Simulation summary

According to BEEF-vdW on rev-vdW-DF2 geometries, an ordered monolayer of the thiol C7H8S (R-SH → RS* + H*, R = benzyl, H* on a surface anion) on bare rutile SnO2(110) (remark: not checked against measurements; sensitive to the slab's thickness; a small difference, which magnifies errors) has a reaction energy ΔEr per molecule inserted into the monolayer (from 2.33 to 3.11 molecules/nm², negative if downhill) of -1.5 eV and a reaction energy ΔEr per molecule inserted into the monolayer (from 3.11 to 4.66 molecules/nm², negative if downhill) of 0.2 eV.
According to r2SCAN+rVV10, a bismuth adatom on rhodium (100) (remark: this method missed its lab check on metal adatoms; the program warned about an electronic state) has an atomic adsorption energy with respect to the isolated atom (negative means binding) of -5.039 eV.
According to PBEsol on HSE06 geometries, a Mg-on-B substitution (MgB) in cubic boron nitride (BN) [F-43m, no. 216] (charge +1, spin 1, about C3v symmetry, nucleus: B with 4 N at 1.53 to 1.57 Å, 1.53 Å from the atom with the most spin, mean of 6 alike) (remark: probably depends on the cell's size) has an a_iso(¹¹B) of -3.55 MHz, an axial part b of the boron-11 hyperfine tensor (where A∥ = a + 2b) of 0.49 MHz, a boron-11 quadrupole coupling constant (QCC) of -0.31 MHz and a Voronoi atomic spin population ρ of 0.003 electrons.
According to r²SCAN, Cr diffusion via vacancies in cubic zirconium(IV) carbide (ZrC) [Fm-3m, no. 225] (on Zr's site, paired with a vacancy of Zr) (remark: not checked against measurements; a lower path may be missing; activation energies built on it missed their lab check) has a migration barrier in all three dimensions of 4.85 eV and an E_saddle,max (solute hops) − E_min (solute–vacancy pair) of 4.85 eV.
At the HSE06 ΔSCF on r2SCAN+rVV10 geometries level, a Ga atom (bonded to 3 C, and to O of the surface) of intact adsorbed GaMe3 on SiO2(10-10) (α-quartz) hydroxylated with 7.6 vicinal silanols per nm² (coverage 0.76 per nm²) (remark: not checked against measurements) shows a Ga 2p3/2 core-level shift with respect to Ga bound to 3 C in gaseous Ga(CH3)3 of -1.13 eV.
At the PBE0-D3(BJ) on r2SCAN+rVV10 geometries level, the reaction Sr-O + H2 → Sr-H + H-O of one molecule with one Sr-O bond in SrTiO3 in the amorphous state (at one 2.55 Å bond picked for a low transition state, with the attacked Sr bonded to 8 O, and the leaving O to 2 Ti and 2 Sr at angles of 99°, 118° and 155° to the bond) (remark: the same calculation in r2SCAN+rVV10 missed its lab check on reaction energies; a learned potential made the glass; other bonds change too; the search is unsure in glasses with a metal; reducing the cations instead may be far more favourable; the attacked bond doesn't fully break) shows an overall reaction energy from the free gas molecule and guest-free glass to the product (negative if downhill) of 0.04 eV.
At the rev-vdW-DF2 level, atomic I adsorbed on Si-terminated CoSi2(111) precovered with 2.7 Me-amd per nm² (1.49 nm² cell, Me-amd: N,N'-dimethylacetamidinate) (remark: the layer rearranges into a lower form than its reference; the layer has a lower arrangement that the search missed) shows a d_min(I–Si), adsorbate I to surface Si of 2.73 Å.
According to HSE06 on r2SCAN geometries, a Zn atom (bonded to 4 O; 3.66 Å from the defect) at an O vacancy holding one H (charge -1; as H on metal; the missing O was bonded to 3 In and 1 Zn; nearest metals In at 1.8 Å, In at 2.2 Å, Zn at 2.2 Å, In at 2.3 Å and Zn at 3.7 Å) in non-crystalline In–Ga–Zn oxide with [In]:[Ga]:[Zn] = 2:1:2 (remark: such values missed their lab check; a learned potential made the glass; it may ionize in a larger cell; metals trap two of the electrons, and in HSE06 such forms are almost never as stable as charge +1) has a ⁶⁷Zn quadrupole coupling C_Q (eQV_zz/h) of -19.1 MHz.
At the PBEsol on HSE06 geometries level, an N vacancy (charge 0; spin moment 1 μB; 4.1 Å into the Al0.25Ga0.75N from the interface at the N face (000-1) of GaN; nearest its centre are Ga at 1.9 Å, Ga at 1.9 Å and Ga at 1.9 Å) in a stack of coherently strained Al0.25Ga0.75N on GaN(0001) (remark: atoms' shifts narrowly missed their lab check; one small model of the interface; the alloy is an ordered stand-in) shows a defect-induced initial-state Ga 2p binding-energy shift for one atom 1.9 Å from the defect center (lower-valued of 2 site types at that distance) of 0.15 eV, an initial-state ΔBE(Ga 2p) due to the defect (avg. of 2 atoms, higher ΔBE of 2 site types 1.9 Å from defect center) of 0.30 eV, a defect-induced initial-state Al 2p core-level shift for one atom 1.9 Å from the defect center of 0.64 eV, a defect-induced initial-state N 1s core-level shift for one atom 3.0 Å from the defect center of 0.25 eV, a mean defect-induced initial-state ΔEB(N 1s) over 2 atoms 3.1 Å from the defect's centre (3rd highest of 3 groups there) of 0.03 eV and an initial-state defect-induced N 1s BE shift (mean of 2 atoms, 3.1 Å from the defect's centre, 2nd highest of 3 sorts there) of 0.10 eV.
At the HISS level, a Zn vacancy defect (VZn) in zinc-blende ZnS [F-43m, no. 216] (net spin 0 μB at charge 0 and 1 μB at charge -1) (remark: one charge is never the lowest (negative U); such values missed their lab check) shows an E_opt (vertical), hole photoionization to the valence band from charge 0 of 3.90 eV.
At the PBEsol on rescaled r2SCAN geometries level, a F interstitial defect (F_i) in trigonal niobium subnitride (Nb2N) [P-31m, no. 162] (another low site, F next to 6 Nb and 2 N, 2.17 Å from the nearest ideal Nb site) (remark: not checked against measurements) shows an energy relative to the most stable r2SCAN site (F with 4 Nb and 3 N neighbors) excluding zero-point energy of 0.11 eV.
According to r²SCAN, an O atom (bonded to 4 In; 3.86 Å from the defect) at interstitial H (charge +1; as a hydroxyl; nearest metals In at 2.5 Å, Ga at 2.5 Å, Zn at 2.9 Å, In at 2.9 Å and In at 3.1 Å) in non-crystalline In–Ga–Zn oxide with [In]:[Ga]:[Zn] = 5:1:3 (remark: such values missed their lab check; a learned potential made the glass; includes a lasting rearrangement of the glass) has a ¹⁷O QCC (C_Q) of 1.13 MHz and an electric field gradient asymmetry parameter of 0.48.
At the HSE06 (relaxed in HSE06) level, H_i in a-In-Ga-Sn-O (In:Ga:Sn = 4:1:1) (155-atom sample no. 4) (remark: a learned potential made the glass; the activation energy is too high, to judge by measurements on In-Ga-Zn oxides) shows a percolation threshold energy for long-range hopping above the most stable site, charge state +1 of 1.58 eV.
At the rev-vdW-DF2 level, the elementary step *Ti(CH3)Cl3 → *Ti(CH3)Cl2 + *Cl on Si-terminated C54-TiSi2(111) in the presence of 8.8 preadsorbed CH3 per nm² (1.36 nm² cell) (remark: this method missed its lab check on clean surfaces' barriers; the barrier may be too high, as the path starts above the reactants' lowest state; the surface itself rearranges; the layer rearranges into a higher form than its reference, and a lower one may exist; may include a further rebuilding of the surface; it binds differently on the clean surface) shows a difference in gas-referenced transition-state energy between the covered and clean surfaces (covered − clean) of 1.89 eV.
According to r2SCAN+rVV10//rev-vdW-DF2, SiH2Cl2* → SiHCl2* + H* on O-precovered, Si-terminated tetragonal WSi2(112) (14.5 O/nm²) (1.24 nm² cell) (remark: the same calculation in rev-vdW-DF2 missed its lab check on clean surfaces' barriers; the surface itself rearranges; the layer rearranges into a higher form than its reference, and a lower one may exist; an adsorbed state may be short-lived; the layer rearranges into a lower form than its reference; the layer has a lower arrangement that the search missed; the barrier may be too high, as the path starts above the reactants' lowest state; may include a further rebuilding of the surface) has an activation barrier for the back reaction starting from separately adsorbed products of 2.27 eV.
According to ωB97M-V//ωB97X-D3(BJ), the gas-phase dissociation Co(EtCp)(OH)⁻ → Co(EtCp)⁻ + OH (remark: not checked against measurements) has a reaction energy for dissociation at 0 K of 4.53 eV.
At the PBEsol on r2SCAN geometries level, F on O's site (1.8 Å into the amorphous Al2O3 from the electrode's outer plane; nearest its centre are F at 0.0 Å, Al at 1.8 Å and W at 2.1 Å) in a stack of metal-insulator-metal stack (amorphous Al2O3, W(110) electrodes, O excess of 6.2 atoms/nm²) (remark: atoms' shifts narrowly missed their lab check; one small model of the interface; the stack has a lower, rebuilt form; includes a wider rearrangement of the stack; atoms move off their sites) shows a defect-induced initial-state O 1s binding-energy shift for one atom 2.7 Å from the defect center (lower-valued of 2 site types at that distance) of -0.10 eV, a defect-induced O 1s XPS binding energy shift in the initial-state approximation for the one atom of the higher-valued of 2 types located 2.7 Å from the center of the defect of 0.47 eV, a defect-induced initial-state O 1s core-level shift for one atom 2.8 Å from the defect center of 0.02 eV, a defect-induced initial-state Al 2p core-level shift for one atom 2.9 Å from the defect center of -0.13 eV, a defect-induced initial-state W 4f core-level shift for one atom 3.0 Å from the defect center of 0.07 eV and a defect-induced initial-state W 4f core-level shift for one atom 3.1 Å from the defect center of 0.00 eV.
According to RPBE//rev-vdW-DF2, Al(CH3)3Cl on the Al-terminated (10-11) surface of Ni2Al3 (remark: the same calculation in rev-vdW-DF2 missed its lab check; some starts fell apart, so it may be short-lived) has a formation energy (reference phases: Al(s), CH4(g), HCl(g), H2(g)) of 0.15 eV.
At the DD-r2SCAN level, a Nb-on-Zr substitution (NbZr) in monoclinic zirconium oxide [P21/c, no. 14] (net spin 1 μB at charge 0 and 2 μB at charge -1) (remark: such values missed their lab check) shows a vertical emission energy for recombination of a conduction band electron with the defect in charge state 0 of 0.35 eV and an optical ionization energy (vertical) for electron detrapping from charge -1 of 2.18 eV.
At the harmonic transition-state theory on rev-vdW-DF2 level, the reaction CoCp2* + O* → Co(Cp)* + cyclo[CH(O)CHCHCHCH]* on Co(0001) (remark: this method missed its lab check on barriers; only an estimate, as no saddle converged) shows a log10 of the forward rate constant in s⁻¹ at 200 °C, per site at unit coverages of 0.8, a log10 of the forward rate constant in s⁻¹ at 300 °C, per site at unit coverages of 2.8, a log10 of the forward rate constant in s⁻¹ at 400 °C, per site at unit coverages of 4.2 and a log10 kb (s⁻¹ per site, unit coverages) at 300 °C of -0.6.
At the r2SCAN ΔSCF on r2SCAN+rVV10 geometries level, a Cl atom (bonded to Si) of intact adsorbed SiMe2Cl2 on bare Ir(111) (coverage 0.98 per nm²) (remark: not checked against measurements; at best metastable, as a reacted form is lower; the hole is probably overscreened in this small cell; a charge-transfer final state, so the main line may lie higher) shows a core-level Cl 2p3/2 binding-energy shift (relative to Cl bonded to Si in gaseous SiMe2Cl2, after adding the adsorbate-free surface's work function) of -0.39 eV and a final-state (screening) part of the Cl 2p3/2 shift (relative to Cl bonded to Si in gaseous SiMe2Cl2, after adding the adsorbate-free surface's work function) of -1.37 eV.
At the r²SCAN level, an O atom (neighbours Zn at 1.83 Å (which has 3 O), In at 2.19 Å (6 O), In at 2.25 Å (5 O); 2.84 Å from the defect) at an O vacancy (charge +1; the missing O was bonded to 2 In, 1 Ga and 1 Zn; nearest metals Zn at 1.9 Å, Ga at 2.0 Å, In at 2.5 Å, In at 2.7 Å and Ga at 3.2 Å) in non-crystalline In–Ga–Zn oxide with [In]:[Ga]:[Zn] = 4:1:1 (remark: not checked against measurements; a learned potential made the glass; the structure isn't a minimum in HSE06; this form is never the stable one in HSE06) shows an A_iso(¹⁷O) of -22.2 MHz, a ¹⁷O hyperfine coupling Axx (smallest-magnitude principal value) of -9.8 MHz, a principal value of A(¹⁷O) with the second-largest magnitude of -10.5 MHz and a ¹⁷O hyperfine tensor eigenvalue of greatest magnitude of -46.2 MHz.
At the HSE06 on r2SCAN geometries level, an O atom (bonded to 3 Ga at 1.80 to 2.10 Å) in non-crystalline In–Ga–Zn oxide with [In]:[Ga]:[Zn] = 1:3:2 (defect-free, quenched sample 6) (remark: such values missed their lab check; a learned potential made the glass) shows a ¹⁷O QCC (C_Q) of 5.69 MHz.
According to r2SCAN+rVV10//rev-vdW-DF2, the reaction H2* → 2 H* on Al/Ir-terminated IrAl(110) precovered with 8.8 Cl per nm² (1.02 nm² cell) (remark: the same calculation in rev-vdW-DF2 missed its lab check on clean surfaces' barriers; the barrier may be too low, as DFT didn't follow the whole path) has a transition-state energy relative to the adsorbed reactant of 1.44 eV and a transition-state energy relative to the gas-phase reactant of 1.39 eV.